* tetragonal LaPaO4 (I4_1/amd): r2SCAN net moment 0.0 μB per atom
* hexagonal ScHfTi2N4 (P6_3mc): r2SCAN net moment 0.0 μB per atom
* hexagonal Zr35Ru (P-6m2): r2SCAN net moment 0.0 μB per atom
* rhombohedral Al4SiCN4 (R3m): HSEsol net moment 0.0 μB per atom
* hexagonal MnW5Se12 (P-62m): r²SCAN+rVV10 (remark: the magnetic order is undecided) net moment 0.1 μB per atom
* orthorhombic Y3Zn (Pnma): r2SCAN net moment 0.2 μB per atom
* V2C (P-31m): r2SCAN net moment 0.0 μB per atom
* monoclinic YSnNbO6 (P2_1/c): r2SCAN net moment 0.0 μB per atom